{"formula": "Fe3GaSn2", "sg": "P6/mmm", "case": "(20-21) surface plane", "xc": "r²SCAN", "electron work function [eV]": 4.4}
{"formula": "α-silver antimony sulfide", "sg": "C2/c", "case": "against: InP", "xc": "G₀W₀@r²SCAN", "quasi-particle gap from single-shot GW [eV]": 2.03, "measured": "band gap = 1.7 eV (miargyrite)"}
{"formula": "lead bismuth niobate (PbBi2Nb2O9)", "sg": "I4/mmm", "xc": "r²SCAN+rVV10", "density ρ [g/cm^3]": 8.47, "formation energy with respect to competing phases [meV per atom]": 22, "crystal binding energy relative to isolated atoms [eV/atom]": 5.55}
{"formula": "Hf2ZrAlN", "sg": "Cmcm", "xc": "r²SCAN", "enthalpy of formation [eV/atom]": -1.1}
{"formula": "Er3Pd8Sb4", "sg": "Fm-3m", "xc": "r²SCAN", "density ρ [g/cm^3]": 10.81, "formation energy with respect to competing phases [meV per atom]": 35, "DOS(EF) [per eV per atom]": 0.56}
{"formula": "tetrasulfur dinitride (S4N2)", "sg": "P42nm", "case": "C dopant on a N site", "xc": "the study of a defect (r²SCAN+rVV10, against HSE06's band edges)", "ΔEf of the defect at midgap under optimal growth conditions for its formation [eV]": 0.22}
{"formula": "Fe5Zn3", "sg": "Cmmm", "xc": "r²SCAN", "crystal elongation from the Wulff construction": 1.02, "Wulff shape flatness": 1.03, "relative area of the most exposed facet family in the Wulff construction [%]": 42, "weighted surface energy γ̄ (Wulff shape) [J/m^2]": 1.942, "energy of formation for a particle 5 nanometres in size [eV/atom]": 0.193, "particle sphericity from the Wulff construction": 0.95}
{"formula": "Cd3BeSe4", "sg": "P-43m", "case": "B at an interstitial site", "xc": "r²SCAN+rVV10", "ΔV on adding one B atom [Å^3]": 24.2, "Δμ_tot of the cell upon incorporation of a single B atom [Bohr magnetons]": 0.73}
{"formula": "rhombohedral Bi2Se3", "sg": "R-3m", "xc": "r²SCAN+rVV10", "magnetic moment per atom [μB per atom]": 0.0}
{"formula": "Sb6O8Se", "sg": "R-3", "xc": "HSE06", "calculated direct band gap [eV]": 2.88, "calculated Eg (with SOC) [eV]": 2.66, "density ρ [g/cm^3]": 5.64, "formation energy with respect to competing phases [meV per atom]": 85}
{"formula": "NdNiIn4", "sg": "Cmcm", "case": "(112) surface", "xc": "r²SCAN", "remark": "on (112), O next to In and Nd, H to Nd and Ni", "dissociative chemisorption energy of H2O with fragments on neighbouring sites at the r²SCAN level [eV]": -1.41}
{"formula": "wurtzite ZnS", "sg": "P63mc", "case": "interstitial Li", "xc": "a hydrogen-like model (on r²SCAN's band mass)", "remark": "a hydrogen-like estimate", "defect donor level below the conduction band edge [eV]": 0.04, "ionization energy of the deepest defect level, measured from the nearer band edge [eV]": 0.04}
{"formula": "NiAuIn", "sg": "P63/mmc", "xc": "r²SCAN", "average volume per atom [Å³ per atom]": 16}
{"formula": "TiGe64", "sg": "P-43m", "xc": "r²SCAN", "enthalpy of formation [eV/atom]": 0.0}
{"formula": "ZrSnO3", "sg": "R-3", "xc": "r²SCAN+rVV10", "enthalpy of formation [eV/atom]": -2.7}
{"formula": "rhombohedral perovskite BiAlO3", "case": "Li at an interstitial site", "xc": "the study of a defect (r²SCAN, against HSE06's band edges)", "ΔEf of the defect at midgap under optimal growth conditions for its formation [eV]": 1.92, "formation energy of the interstitial with the Fermi level at midgap, referenced to the pure element [eV]": -0.50}
{"formula": "Ru2SiB2", "sg": "I4/mmm", "case": "(102) surface plane", "xc": "r²SCAN", "electron work function [eV]": 4.7}
{"formula": "Ba7La16Cu4CoPt4O40", "sg": "P1", "xc": "r²SCAN+U", "density ρ [g/cm^3]": 7.29, "formation energy with respect to competing phases [meV per atom]": 38}
{"formula": "Sc3MoN4", "sg": "Pm-3m", "xc": "HSE06", "enthalpy of formation [eV/atom]": -1.6}
{"formula": "Ti2NiB2", "sg": "Cmmm", "xc": "r²SCAN", "enthalpy of formation [eV/atom]": -0.8}
{"formula": "Sc4Se3S2", "sg": "C2/m", "case": "(31-2) surface plane", "xc": "r²SCAN", "electron work function [eV]": 3.4}
{"formula": "HoB", "sg": "Cmcm", "xc": "r²SCAN+rVV10", "enthalpy of formation [eV/atom]": -0.5}
{"formula": "Sr2ZnSi3", "sg": "Fmmm", "xc": "r²SCAN", "enthalpy of formation [eV/atom]": -0.5}
{"formula": "Tb3NbO7", "sg": "Cmcm", "case": "(201) surface plane", "xc": "G₀W₀@r²SCAN, with the vacuum from r²SCAN", "remark": "a learned potential puts a cut that couldn't be used 0.23 J/m² lower; the crystal distorts in a learned potential; 4f levels left out", "G0W0 electron affinity of the most stable surface [eV]": 3.15, "ionisation potential of the most stable crystal face from one-shot GW [eV]": 7.98}